* NiBe2BaB2O6F2 (P-3): MN15-L total magnetic moment per atom 0.14 μ_B/atom
* NaRuBiSbO6 (R3), +2.4% biaxial strain in the (0001) plane, other dimensions held: PBEsol electronic DOS in a window of about ±0.2 eV centered on the Fermi energy 0.446 states/eV per atom, electron spin polarization in an energy window around EF -97.12 %, largest local spin magnetic moment μ_spin 0.809 μB, E_strain 13.20 meV per atom, mean in-plane stress (negative in compression) 6.689 GPa